DFT results

Calculations on θ-dinickel silicide [P6_3/mmc] (pressurized to 15 GPa) with PBEsol yield a change in volume of -5.588 %.